First-principles data

crystal, space group, case, lab value, functional, result
Hg3PO4I, P213, -, -, DFT-PBEsol, ρ 8.807 g/cm3; average nearest-neighbor distance ⟨dNN⟩ 1.953 Å; a 8.533 Å; mean I-site bond distance (CN = 3) 2.925 Å
Cu2Se (dicopper selenide), Pn-3m, -, "Cu2Se (berzelianite, Fm-3m): density 6.835 g/cm³ (X-ray)", DFT-PBEsol, ρ 5.012 g/cm3; average nearest-neighbor distance ⟨dNN⟩ 2.230 Å; a 5.149 Å; mean Se-site bond distance (CN = 4) 2.230 Å
VNbCN, P-6m2, -, -, DFT-PBEsol, ρ 6.189 g/cm3; average nearest-neighbor distance ⟨dNN⟩ 2.035 Å; a 3.525 Å; lattice parameter c 4.235 Å; mean V-site bond distance (CN = 4) 2.056 Å
NaS (disodium disulfide), Pm-3m, at 6 GPa, "NaS (α, Na2O2 type, P-62m) at ambient pressure: density 2.01 g/cm³", DFT (r2SCAN), ρ 2.699 g/cm3; average nearest-neighbor distance ⟨dNN⟩ 2.802 Å; shortest distance between sodium and a neighbouring atom 2.802 Å
indium aluminum oxide InAlO3, R3c, -, -, DFT-PBEsol, ρ 6.171 g/cm3; average nearest-neighbor distance ⟨dNN⟩ 1.935 Å; a 5.151 Å; lattice parameter c 13.34 Å; mean Al-site bond distance (CN = 6) 1.939 Å
PtCo3GeSi3, Pm, -, -, DFT-PBEsol, ρ 8.723 g/cm3; average nearest-neighbor distance ⟨dNN⟩ 2.301 Å; a 5.258 Å; lattice parameter b 3.216 Å; lattice parameter c 5.952 Å; lattice parameter β (conventional cell) 90.35 °
La2ScAlO6, P4/mbm, -, -, DFT-PBEsol, ρ 6.238 g/cm3; average nearest-neighbor distance ⟨dNN⟩ 2.048 Å; a 5.512 Å; lattice parameter c 7.811 Å
niobium zirconium nitride NbZrN2, P-6m2, -, -, DFT-PBEsol, ρ 7.969 g/cm3; average nearest-neighbor distance ⟨dNN⟩ 2.215 Å; a 3.042 Å; lattice parameter c 5.517 Å; mean Nb-site bond distance (CN = 6) 2.196 Å